DFT (r2SCAN) predicts that Ir2Sn3 [P6_3/mmc, No. 194] has a resistivity times mean free path along worst axis of 37.1 ×10⁻¹⁶ Ω m².
DFT (r2SCAN) gives Ca2Y2Zn3 [R-3m] a colour CIELAB (L*) of 71, a colour CIELAB (a*) of 2, a colour CIELAB (b*) of -1 and a colour CIELAB (C*) of 2.
DFT (r2SCAN) predicts that tetrataenite (FeNi) has an elastic constant (C11) of 346 GPa, an elastic constant (C12) of 72.2 GPa, an elastic constant (C13) of 157 GPa, an elastic constant (C33) of 305 GPa, an elastic constant (C44) of 119 GPa and an elastic constant (C66) of 32.4 GPa.
DFT (r2SCAN) gives Ti5VC5 [C2/m, No. 12] a mean interband ε2 from 800 to 2500 nm of 28.
DFT (r2SCAN) gives SrSnV2O8 [P-3m1, No. 164] an electron mass (in the ab plane) of 2.2 m_e and an electron mass (along c) of 36 m_e.
DFT (r2SCAN) gives Sr4Pt2Al3 [C2/m] an elastic constant (C44) of 24.2 GPa, an elastic constant (C55) of 21.0 GPa, an elastic constant (C66) of 29.4 GPa, an elastic constant (C15) of -0.9 GPa, an elastic constant (C25) of -4.9 GPa and an elastic constant (C35) of 8.0 GPa.
r²SCAN+rVV10 shifted to the HSE06 gap predicts that C4H5N3BrCl [P-1, No. 2] has a refractive index at 589 nm (at 30° from b) of 1.61, a refractive index at 589 nm (at 30° from c) of 1.92 and a refractive index at 589 nm (at 37° from a) of 2.13.
DFT (r2SCAN) predicts that Ba2PdAg3 [Fmmm, No. 69] has a volume of 29 Å³ per atom.
DFT (r2SCAN) gives RaTl3 [P63/mmc] an electrons per atom (filled shells, Tl 6s) of 1.6, a band centre from the Fermi level (filled shells, Tl 6s) of -5.96 eV, an electrons per atom (filled shells, Tl 6p) of 2.0 and a band centre from the Fermi level (filled shells, Tl 6p) of -2.27 eV.
DFT (r2SCAN) predicts that Zr4CuC2N [R-3m, No. 166] has a plasma frequency of 3.28 eV, a rms Fermi velocity of 3.46 ×10⁵ m/s, a resistivity times mean free path of 17.2 ×10⁻¹⁶ Ω m², a lowest plasma frequency of 3.15 eV, a highest plasma frequency of 3.35 eV and a resistivity times mean free path along best axis of 16.4 ×10⁻¹⁶ Ω m².
DFT (r2SCAN) gives Ag3Sc3NpS8 [R-3m, No. 166] a site moments (Np) of 2.92 μB.
DFT (r2SCAN) gives DyAu2In [Fm-3m] an elastic constant (C11) of 122 GPa, an elastic constant (C12) of 95.5 GPa and an elastic constant (C44) of 36.1 GPa.
DFT (r2SCAN) predicts that La3Mg7In2 [R-3m, No. 166] has a colour CIELAB (L*) of 85, a colour CIELAB (a*) of 0.00, a colour CIELAB (b*) of 5 and a colour CIELAB (C*) of 5.
DFT (r2SCAN) gives Dy2Co2Al [Immm, No. 71] a states at the Fermi level per eV per atom of its element (Dy 5d) of 0.56, a states at the Fermi level per eV per atom of its element (Co 3d) of 0.73 and a states at the Fermi level per eV per atom of its element (Al 3p) of 0.57.
hybrid DFT (HSE06) gives RbLiZnCl4 [P2_1/m, No. 11] a theoretical least direct gap of 5.82 eV and a theoretical band gap with spin-orbit coupling of 5.81 eV.
DFT (r2SCAN) predicts that CaZnGe [P6_3/mmc, No. 194] has a sunlight absorbed by an opaque piece of 48 %, a daylight through a 10 nm film of 15 %, a width of hyperbolic range of 0.00 eV and a mean interband ε2 from 800 to 2500 nm of 9.1.